1. Bi2Sb2F15 [P1, #1]: HSE06 calculated min. direct gap 5.37 eV, mass density 4.74 g/cm3
2. In2SiO5 [Pnnm, #58]: HSE06 calculated min. direct gap 3.96 eV, calculated E_g^SOC 3.84 eV
3. Mg12O11(O2) [Cmme]: HSE06 calculated min. direct gap 4.69 eV
4. TlVO3 [Pbcm, #57]: HSE06 calculated min. direct gap 3.93 eV, calculated E_g^SOC 3.85 eV
5. CuVF6 [P-1]: HSE06 calculated min. direct gap 3.41 eV
6. K2NiSb2 [Cmcm, #63]: HSE06 calculated min. direct gap 1.22 eV
7. TlAgCd2As2Se6 [I-42m, #121]: HSE06 calculated min. direct gap 1.92 eV, calculated E_g^SOC 1.78 eV
8. defect chalcopyrite CdGa2Se4: HSE06 calculated min. direct gap 2.44 eV, calculated E_g^SOC 2.29 eV; vs experimental value: smallest direct gap 2.41 eV (optical absorption), band gap 2.43 eV (defect chalcopyrite, 298 K)